Formula & Symmetry & System & Functional & Result \\
\hline
Sr₄ZrRu₃O₁₂ & No. 12 & - & r²SCAN & calculated density 5.89 g cm⁻³; E_hull (compound itself excluded from the hull) 23 meV/atom; E_coh 5.71 eV per atom \\
Ta₄Ga₂N & No. 55 & - & r²SCAN & calculated density 13.49 g cm⁻³; E_hull (compound itself excluded from the hull) 112 meV/atom; E_coh 6.58 eV per atom; DOS at the Fermi level 0.32 per eV per atom \\
NaCu₂NbS₄ & No. 40 & - & r²SCAN & calculated density 3.22 g cm⁻³; E_hull (compound itself excluded from the hull) 24 meV/atom; E_coh 4.28 eV per atom \\
Cu2InGaSeS3 & P1 & - & r²SCAN & calculated density 4.90 g cm⁻³; E_hull (compound itself excluded from the hull) 14 meV/atom; E_coh 3.69 eV per atom \\
Ba₃Lu₂O₆ & No. 139 & - & r²SCAN & calculated density 7.20 g cm⁻³; E_hull (compound itself excluded from the hull) 16 meV/atom; E_coh 6.16 eV per atom \\
MgZn₂Se₃ & No. 9 & - & r²SCAN & calculated density 4.54 g cm⁻³; E_hull (compound itself excluded from the hull) 13 meV/atom; E_coh 3.09 eV per atom \\
Rb₂ZrTe₃ & No. 14 & - & r²SCAN & calculated density 4.49 g cm⁻³; E_hull (compound itself excluded from the hull) -20 meV/atom; E_coh 3.57 eV per atom \\
Y₈Ir₈Si₄B & No. 2 & spin polarization neglected & r²SCAN & calculated density 9.46 g cm⁻³; E_coh 6.43 eV per atom; DOS at the Fermi level 0.657 per eV per atom \\
KSb₂Se₄ & No. 2 & - & r²SCAN+rVV10 & calculated density 4.85 g cm⁻³; E_hull (compound itself excluded from the hull) -3 meV/atom; E_coh 3.04 eV per atom \\
Ba₄O₃ & No. 166 & - & r²SCAN & calculated density 5.40 g cm⁻³; E_hull (compound itself excluded from the hull) 62 meV/atom; E_coh 4.69 eV per atom; DOS at the Fermi level 0.40 per eV per atom \\
SrAu₂Zn₄ & No. 136 & - & r²SCAN & calculated density 9.42 g cm⁻³; E_hull (compound itself excluded from the hull) 8 meV/atom; E_coh 2.49 eV per atom; DOS at the Fermi level 0.33 per eV per atom \\
Sr₂YbTaO₆ & No. 14 & - & r²SCAN & calculated density 7.51 g cm⁻³; E_hull (compound itself excluded from the hull) -52 meV/atom; E_coh 6.44 eV per atom \\
CsAg2AuTe2 & C2/m & - & r²SCAN+rVV10 & calculated density 7.47 g cm⁻³; E_hull (compound itself excluded from the hull) 34 meV/atom; E_coh 3.08 eV per atom \\
PdCd7Si8As4P12 & P1 & - & r²SCANh & calculated density 4.35 g cm⁻³; E_hull (compound itself excluded from the hull) 43 meV/atom \\
Y₂Zr₂O₇ & No. 227 & - & r²SCAN & calculated density 5.43 g cm⁻³; E_hull (compound itself excluded from the hull) 55 meV/atom; E_coh 7.37 eV per atom \\
InSn₄Bi & No. 12 & - & r²SCAN+rVV10 & calculated density 8.00 g cm⁻³; E_hull (compound itself excluded from the hull) 161 meV/atom; E_coh 3.03 eV per atom; DOS at the Fermi level 0.49 per eV per atom \\
Ti₆SiC₄ & No. 194 & - & r²SCAN & calculated density 4.56 g cm⁻³; E_hull (compound itself excluded from the hull) 65 meV/atom; E_coh 6.64 eV per atom; DOS at the Fermi level 0.46 per eV per atom \\
Ba₃In₄O₉ & No. 155 & - & r²SCAN & calculated density 6.83 g cm⁻³; E_hull (compound itself excluded from the hull) 18 meV/atom; E_coh 4.82 eV per atom \\
alpha-LiSiON & - & - & r²SCAN & calculated density 2.76 g cm⁻³; E_hull (compound itself excluded from the hull) -15 meV/atom; E_coh 5.51 eV per atom \\
Sr3CuAu2 & Pnma & - & r²SCAN+rVV10 & calculated density 6.96 g cm⁻³; E_hull (compound itself excluded from the hull) 11 meV/atom; E_coh 3.47 eV per atom; DOS at the Fermi level 0.43 per eV per atom \\
Li₂Zn₂W₂O₉ & No. 165 & - & r²SCAN & calculated density 6.73 g cm⁻³; E_hull (compound itself excluded from the hull) 30 meV/atom; E_coh 5.33 eV per atom \\
SrZnAl & No. 62 & - & r²SCAN & calculated density 4.13 g cm⁻³; E_hull (compound itself excluded from the hull) 20 meV/atom; E_coh 2.55 eV per atom; DOS at the Fermi level 0.59 per eV per atom \\
Tb2MgPd2 & P4/mbm & - & r²SCAN & calculated density 8.30 g cm⁻³; E_hull (compound itself excluded from the hull) -1 meV/atom; DOS at the Fermi level 0.70 per eV per atom \\
Au₂InAlSe₄ & No. 82 & - & r²SCAN+rVV10 & calculated density 6.93 g cm⁻³; E_hull (compound itself excluded from the hull) 121 meV/atom; E_coh 3.53 eV per atom; DOS at the Fermi level 0.00 per eV per atom \\